| formula | space group | functional | result |
|---|---|---|---|
| Mo₂TiSr₃O₉ | C2, monoclinic | r2SCAN+U | conduction-band effective mass 3.00 mₑ |
| SnInMgY | Pmmm, orthorhombic | r²SCAN | intraband plasma frequency 5.80 eV; rms band velocity at the Fermi level 8.58 ×10⁵ m/s; bulk resistivity × electron mean free path 13.2 ×10⁻¹⁶ Ω m²; minimum plasma frequency 5.64 eV; maximum plasma frequency 6.02 eV; ρλ product along the best axis 12.2 ×10⁻¹⁶ Ω m² |
| Bi₃Sn₃La₂ | Pmmm, orthorhombic | r2SCAN+rVV10 | average volume per atom 29.1 Å³/atom |
| zinc selenate | Pnma, orthorhombic | r²SCAN | a-axis hole effective mass 2.4 mₑ; hole effective mass along c 2.9 mₑ; m*h,b 3.5 mₑ |
| AlSb2S4Cl | C2/m | r2SCAN+rVV10 | number of electrons in occupied 3p states per Al atom 1.6; number of electrons in occupied 5s states per Sb atom 1.9; Sb 5s-band center vs. VBM (occupied states) -8.05 eV; number of electrons in occupied 5p states per Sb atom 2.4; number of electrons in occupied 3p states per S atom 4.6; S 3p-band center vs. VBM (occupied states) -2.72 eV |
| Sr2InAl3 | Cm | r²SCAN | average volume per atom 26.2 Å³/atom |
| YIn2Bi | P4/mmm | r2SCAN+rVV10 | ħω_p (intraband, unscreened) 6.78 eV; lowest principal unscreened plasma frequency 6.55 eV; lowest bulk plasmon energy 12.54 eV; −Re(ε)/Im(ε) at a wavelength of 633 nm 0.69; fraction of incident sunlight absorbed by an opaque specimen 26 %; fraction of daylight transmitted by a 10-nm-thick film 20 % |
| V₂HgRb₂O₇ | R3̄m, rhombohedral | r2SCAN shifted to the HSE06 gap | refractive index extrapolated to infinite wavelength 1.83; high-frequency relative permittivity 3.33; refractive index at 589 nm 1.87; Δn (long-wavelength limit) 0.080; birefringence (λ = 589 nm) 0.085; νd 24 |
| Ga₉In₃Cu₂ | Immm, orthorhombic | r²SCAN | ΔHf 0.05 eV per atom |
| Cu₆LuO₈Br | Fm3̄m, cubic | HSE06 | computed energy gap for one spin direction 2.40 eV |
| RuNbAs | Pnma, orthorhombic | r²SCAN | ΔHf -0.56 eV per atom |
| ZnCuPtMn | F4̄3m, cubic | r²SCAN | intraband plasma frequency 5.14 eV; rms band velocity at the Fermi level 6.65 ×10⁵ m/s; bulk resistivity × electron mean free path 12.7 ×10⁻¹⁶ Ω m² |